Computed values

the Sr-Mg-Pd compound Sr4MgPd (C2/c, no. 15) was studied in DFT (r2SCAN), where its mean Bader atomic volume of strontium equals 30.0 Å^3, its mean Bader atomic volume of magnesium equals 74.0 Å^3 and its mean Bader atomic volume of palladium equals 43.5 Å^3.
Within DFT (r2SCAN), the Co-Ga-Al compound CoGa2Al6 (Immm, no. 71) is found to have a mean Bader atomic volume of cobalt of 33.4 Å^3, a mean Bader atomic volume of gallium of 30.7 Å^3 and a mean Bader atomic volume of aluminum of 9.6 Å^3.
magnesium platinum gold oxide (MgPtAu2O4) (P2/m, no. 10) was studied in DFT (r2SCAN), where its mean Bader atomic volume of magnesium equals 4.6 Å^3, its mean Bader atomic volume of platinum equals 12.7 Å^3, its mean Bader atomic volume of gold equals 20.0 Å^3 and its mean Bader atomic volume of oxygen equals 11.2 Å^3.
Within DFT (r2SCAN), the Sr-Y-Pt compound SrYPt10 (Pmmm, no. 47) is found to have a mean Bader atomic volume of strontium of 16.9 Å^3, a mean Bader atomic volume of yttrium of 15.0 Å^3 and a mean Bader atomic volume of platinum of 18.8 Å^3.